Within r2SCAN+rVV10, monoclinic ZrO2, space group P21/c, doped with magnesium (3.12% of cation sites) and containing 1.56% compensating oxygen vacancies (coherent with the (001) plane of the polar phase at -1% biaxial strain, in its own most stable orientation, one SQS supercell (Zr31MgO63)) is found to have an average Bader charge per Mg atom of 1.77 e, an average Bader charge per Zr atom of 2.68 e and an average Bader charge per O atom of -1.34 e.